DFT results

According to r2SCAN+rVV10, the reaction AsHC(CH3)3* → AsH* + H* + CH2C(CH3)2(g) (β-hydride elimination; the group's β H atom goes to a surface P atom that is bonded to its site) at two bonded surface atoms (In-AsHC(CH3)3 and P-H) on otherwise bare InP(110) (1.47 nm² cell) has a R(H-P) in the transition-state geometry, new bond of 1.75 angstrom, a TS bond length of the C–H bond that is cleaved of 1.34 angstrom, a TS bond length of the shorter of the two As–C bonds that are cleaved of 3.55 angstrom, a R(As-C) in the transition-state geometry, longer of the two bonds broken of 4.28 angstrom and a lower bound on the imaginary frequency of the transition state of 816 cm⁻¹.